Calculations on ε-tricobalt nitride (FM spin arrangement) with DFT (PBEsol) yield a density of states within about 0.2 eV of the Fermi level of 1.203 states/eV per atom, a spin polarisation near the Fermi level of -43.88 % and a largest spin moment on one atom of 0.849 μB.
Calculations on PtSe₂Te₂Ti (P3m1, No. 156) with PBEsol+SOC yield a density of states within about 0.2 eV of the Fermi level of 0.414 states/eV per atom.
With DFT (PBEsol), we obtain for AlCoSr₂ (R3m, No. 160) a density of states within about 0.2 eV of the Fermi level of 0.861 states/eV per atom, a mean Fermi velocity of 2.915 10⁵ m/s, a shear modulus (Hill average) of 7.53 GPa, a Young's modulus (Hill average) of 20.51 GPa, an elastic constant C11 of 50.93 GPa and an elastic constant C12 of 33.69 GPa.
Calculations on gamma-Cu3Sn (Fm-3m) (at 12 GPa) with AM05 yield a density of states within about 0.2 eV of the Fermi level of 0.195 states/eV per atom and a mean Fermi velocity of 12.96 10⁵ m/s.
With r2SCAN meta-GGA, we obtain for Hf2PtNiSi4 (Pm) (+1.5% biaxial strain in the (001) plane) a density of states within about 0.2 eV of the Fermi level of 0.283 states/eV per atom, an energy relative to the unstrained cell of 4.647 meV/atom and a mean in-plane stress, positive in tension of 3.225 GPa.
With optB88-vdW, we obtain for Ag₂MgSc (P4/mmm, No. 123) a density of states within about 0.2 eV of the Fermi level of 0.611 states/eV per atom and a mean Fermi velocity of 5.447 10⁵ m/s.
Calculations on Sn4GeSi3 (P3m1) (at 1 GPa) with HSE06 hybrid DFT yield a density of states within about 0.2 eV of the Fermi level of 0.152 states/eV per atom.
Calculations on Pd₅Sn₂ (P4/mmm, No. 123) with DFT (PBEsol) yield a density of states within about 0.2 eV of the Fermi level of 0.178 states/eV per atom, a shear modulus (Hill average) of 57.15 GPa, a Young's modulus (Hill average) of 153.0 GPa, an elastic constant C11 of 209.9 GPa, an elastic constant C12 of 127.1 GPa and an elastic constant C13 of 137.3 GPa.
Calculations on CuHf₄Rh (Cmmm, No. 65) with r2SCAN+rVV10 yield a density of states within about 0.2 eV of the Fermi level of 0.524 states/eV per atom.
With optB88-vdW+SOC, we obtain for FeMn₂NPd (P4/mmm, No. 123) a density of states within about 0.2 eV of the Fermi level of 1.079 states/eV per atom, a largest spin moment on one atom of 2.692 μB and a largest orbital moment on one atom, in size of 0.049 μB.
With HSEsol, we obtain for PdSb₃Sc₂ (P4̄m2, No. 115) ((001) plane strained biaxially by +1.5%, remaining dimensions unchanged) a density of states within about 0.2 eV of the Fermi level of 0.448 states/eV per atom.
With DFT-LDA, we obtain for ordered NbW₀.₅Mo₂.₅ (Imm2, No. 44) a density of states within about 0.2 eV of the Fermi level of 0.485 states/eV per atom.
With r2SCAN meta-GGA, we obtain for Pd4LiAg2 (Immm) a density of states within about 0.2 eV of the Fermi level of 0.506 states/eV per atom.
Calculations on Ru3CoNiAl5 (P4mm) (at 12 GPa) with DFT (PBEsol) yield a density of states within about 0.2 eV of the Fermi level of 0.532 states/eV per atom.
Calculations on Al₂B₆Li (P6/mmm, No. 191) with r2SCAN meta-GGA yield a density of states within about 0.2 eV of the Fermi level of 0.155 states/eV per atom.
With r2SCAN meta-GGA, we obtain for AgPt₄Sb₃Sr₂ (P4̄m2, No. 115) (uniaxially strained by -3% along [001]) (remark: doubtful) a density of states within about 0.2 eV of the Fermi level of 0.351 states/eV per atom.